Rb2AuBi (space group Cmcm) by r²SCAN -> Debye temperature from elastic constants 95.74 K
SrGeS2 (space group P4/mmm) by GAM -> Debye temperature from elastic constants 327.2 K